Calculated properties

At the r2SCAN+rVV10 level, antimony-121 Mössbauer spectra of NiCa3Sb3 [C2/m, no. 12] shows an average Mössbauer isomer shift (IS) referenced to InSb of 0.72 mm/s.
According to DFT-r2SCAN, Pd3NiTiZrHfAs4 [Pm, no. 6] has a magnitude of the Zr quadrupole coupling constant of 11.4 MHz, a highest-frequency Zr NQR line of 3.41 MHz, a V_zz at the Ti nucleus of -0.91 ×10²¹ V/m², a Ti quadrupolar asymmetry parameter η_Q of 0.61, a magnitude of the Ti quadrupole coupling constant of 5.41 MHz and a highest-frequency Ti NQR line of 1.11 MHz.
At the r2SCAN+rVV10 level, BaSb2F8 [C2/m] shows an electron band mass of 0.99 m_e.
At the DFT-r2SCAN level, AlZn2Pt [Pmmn, no. 59] shows a N_5d(E_F) of Pt in states/(eV·Pt atom) of 0.16, a N_3d(E_F) of Zn in states/(eV·Zn atom) of 0.010 and a N_3p(E_F) of Al in states/(eV·Al atom) of 0.36.
At the DFT-r2SCAN level, AgPdTe [F-43m] shows a L* of 56, a redness (a*) of -8, a yellowness (b*) of -20 and a C* of 22.
According to DFT-r2SCAN, OsRuAcSi2 [I-4m2, no. 119] has a reflection dip wavelength λ_dip of 400 nm and a R at the reflectance dip of 35 %.
According to DFT-r2SCAN, Ir4La3P4 [Immm, no. 71] has a modulus of rigidity of 78.7 GPa, a Young's modulus of 201 GPa, a transverse contraction ratio of 0.28, a crystallographic density D_x of 10.6 g cm⁻³, a bulk modulus under hydrostatic loading of 150 GPa and an elastic anisotropy index Aᵁ of 0.08.
According to r2SCAN+rVV10, AuLaSb [P6_3/mmc, no. 194] has an average net Bader charge per La atom of 1.60 e, an average net Bader charge per Au atom of -0.93 e and an average net Bader charge per Sb atom of -0.67 e.
According to DFT-r2SCAN, Al3Ga4 [P6_3/m, no. 176] has an average Bader volume per Ga atom of 21.1 Å^3 and an average Bader volume per Al atom of 15.4 Å^3.
According to DFT-r2SCAN, Cu2C5NH4SBr [Pc, no. 7] has a K/G of 2.43, a longitudinal sound velocity of 3.73 km/s, a sound velocity v_T (shear mode) of 1.92 km/s, an average acoustic velocity of 2.15 km/s, a characteristic Debye temperature Θ of 273 K and a minimum lattice thermal conductivity of 0.76 W/(m K).
At the DFT-r2SCAN level, Ca2PdAuAs2 [P-6m2] shows a Drude plasma frequency of 3.88 eV, a root-mean-square Fermi velocity of 7.72 ×10⁵ m/s, a figure of merit ρ_0λ of 26.7 ×10⁻¹⁶ Ω m², a minimum unscreened plasma frequency of 0.44 eV, a maximum plasma energy ħω_p of 4.74 eV and a resistivity–mean free path product along the best axis of 18.1 ×10⁻¹⁶ Ω m².
According to r2SCAN+U, CsMoS2O8 [P-3, no. 147] has a magnitude of the Mo quadrupole coupling constant of 0.965 MHz, a highest-frequency Mo NQR line of 0.289 MHz, a V_zz at the S nucleus of -3.13 ×10²¹ V/m², a S quadrupolar asymmetry parameter η_Q of 0.00, a magnitude of the S quadrupole coupling constant of 5.25 MHz and a highest-frequency S NQR line of 2.63 MHz.
At the DFT-r2SCAN level, AlGa2Ni4Sc [R-3m, no. 166] shows a real part ε_1 of the complex permittivity for 633 nm light of -0.42 and an imaginary permittivity ε″ at 633 nm of 15.
According to DFT-r2SCAN, IrPtSr2O6 [C2/m, no. 12] has a magnetization M of 0.00 μB per atom.
At the DFT-r2SCAN level, SnNi9Sc2 [P4/mmm, no. 123] shows a hyperbolic bandwidth of 0.00 eV and an average imaginary part of the interband relative permittivity (800–2500 nm) of 46.
According to r2SCAN+U+rVV10, Fe2(NH3)10OCl4·8NH3 [P-1] has a C44 of 5.6 GPa, a C55 of 6.3 GPa, a C66 of 7.8 GPa, a C14 of -0.8 GPa, a C15 of -1.6 GPa and a C16 of 3.6 GPa.